First-principles data

Q: What does r²SCAN give for Ca4BiTe2Br (I4/mmm)?
A: The volume is 32 Å³/atom.

Q: What does vdW-DF-cx give for intermetallic HfTiIr<sub>4</sub>Zn<sub>2</sub> (P4/mmm, tetragonal) (remark: doubtful)?
A: The density of states within about 0.4 eV of the Fermi level is 0.211 states/eV per atom.

Q: What does PET-MAD-S 1.6 (machine-learned potential) give for Ga<sub>4</sub>PAs<sub>2</sub>Bi (P-4m2, tetragonal)?
A: The volume is 24 Å³/atom.

Task: estimate the SevenNet-0 (machine-learned potential) result for Ag<sub>2</sub>SiTe<sub>3</sub> (Cmc2<sub>1</sub>, orthorhombic).
Answer: volume 31 Å³/atom

Q: What does HISS give for the (0001) surface of Ta3Mo4 (R-3m) (19.5 Å film) (remark: doubtful: it includes the strain energy of another functional's geometry)?
A: The surface energy is 4.1 J/m2.

Task: estimate the r²SCAN result for CoNi2Cu2 (C2).
Answer: lattice constant a 4.340 Å, lattice constant b 12.38 Å, lattice constant c 2.480 Å, density 9.212 g/cm³, mean distance to the nearest neighbour 2.463 Å and mean distance from Cu to its 12 nearest neighbours 2.493 Å

Q: What does r2SCAN+SOC give for Ta2NbW5 (Pmm2)?
A: The density of states within about 0.4 eV of the Fermi level is 0.748 states/eV per atom.

Task: estimate the GGA-PBEsol result for intermetallic LaPdIn<sub>4</sub> (Cmcm, orthorhombic) (remark: without LO-TO splitting).
Answer: highest zone-center phonon 200 cm-1

Q: What does r²SCAN give for a neutral vacant magnesium site (next to 3 Ge, 1 Ir, 4 Mg and 3 Pd) in magnesium iridium palladium germanide (Mg<sub>4</sub>IrPdGe<sub>2</sub>) (P-6m2, hexagonal) (32-site supercell)?
A: The density of states within about 0.4 eV of the Fermi level is 0.235 states/eV per atom.

Task: estimate the HISS result for IrZn8 (I4/mmm).
Answer: calculated band gap 0.0 eV

Q: What does r²SCAN give for iridium replacing platinum (next to 12 Pt) in intermetallic Pt<sub>7</sub>Sn (Fm-3m, cubic) (substituted fraction x = 1/28)?
A: The lattice constant a is 7.960 Å, the mean distance from the doped site to its 12 nearest neighbours is 2.793 Å and the change in volume per atom is -0.251 %.

Task: estimate the LDA result for the (11-20) surface of cesium scandium cadmium chloride (CsScCdCl<sub>6</sub>) (P312, trigonal) (film 13.3 angstroms in thickness).
Answer: calculated smallest direct gap 3.114 eV

Q: What does vdW-DF3-opt2 give for the (110) surface of Pd2Au3Sn2 (C2/m) (9.8 Å film)?
A: The density of states within about 0.2 eV of the Fermi level is 0.444 states/eV per atom.

Q: What does HSE give for a neutral Ti vacancy in YTi2Rh2 (I4/mmm) (25-atom cell, from the pure elements) (remark: doubtful: it includes the strain energy of another functional's geometry)?
A: The formation energy is 2.7 eV.

Q: What does mBJ give for a neutral vacant copper site in sodium copper arsenide (Na<sub>2</sub>CuAs) (Cmcm, orthorhombic) (32-site supercell) (remark: doubtful)?
A: The net spin moment of the cell is 0.333 μB and the largest spin moment on one atom is 0.049 μB.

Task: estimate the HSEsol result for intermetallic Ni<sub>2</sub>Rh<sub>2</sub>Pd (Immm, orthorhombic) (remark: doubtful: the cells may be in different spin or electronic states, so their differences needn't come from the stated change).
Answer: energy of mixing from Rh4Pd and Ni4Pd in the Immm structure -36.70 meV/atom

Task: estimate the GGA-PBEsol result for a neutral indium antisite on the rhodium site in intermetallic SrRhZnIn (R3m, rhombohedral) (relative to the pure elements, supercell of 32 atoms) (remark: doubtful).
Answer: formation energy 0.6 eV

Q: What does HISS give for intermetallic Mo<sub>4</sub>Cr(110) surface (I4/m, tetragonal) (film 9.7 angstroms in thickness)?
A: The calculated band gap is 0.0 eV.

Task: estimate the r²SCAN result for Au substituting for Fe (next to 4 Fe and 4 Ga) in D03 Fe3Ga (Fm-3m) (1 in 24).
Answer: lattice constant a 5.827 Å, mean distance from the doped site to its 8 nearest neighbours 2.606 Å and change in volume per atom 1.701 %

Q: What does HSE06+D3 give for a two-dimensional crystal of zirconium sulfide (ZrS<sub>2</sub>) (R-3m, rhombohedral) (1-layer)?
A: The mean distance to the nearest neighbour is 2.559 Å, the height between the outermost atoms is 2.877 Å and the lattice constant a is 3.666 Å.

Task: estimate the HSE result for antimony replacing tin (site 2 of 2) in SnGeO<sub>4</sub> (Pmmm, orthorhombic) (substituted fraction x = 1/6) (remark: doubtful: it includes the strain energy of another functional's geometry).
Answer: substitution energy 2.0 eV

Q: What does LDA give for AgNO<sub>3</sub>(001) surface (P2<sub>1</sub>2<sub>1</sub>2, orthorhombic) (film 15.3 angstroms in thickness) (remark: doubtful: it includes the strain energy of another functional's geometry)?
A: The surface energy is 0.3 J/m2.

Q: What does PET-OMat-S (machine-learned potential) give for cadmium replacing silver in cesium silver phosphide (Cs<sub>3</sub>Ag<sub>3</sub>P<sub>2</sub>) (R-3m, rhombohedral) (substituted fraction x = 1/12)?
A: The substitution energy is 0.3 eV.

Q: What does PET-OMat-S (machine-learned potential) give for a neutral zinc antisite on the titanium site (site 2 of 2) in In<sub>2</sub>ZnPdPt<sub>2</sub>Ti<sub>3</sub> (Amm2, orthorhombic) (relative to the pure elements, supercell of 27 atoms) (remark: doubtful: it relaxed to a cell whose proportions differ from the given one's by over 8%)?
A: The formation energy is 0.8 eV.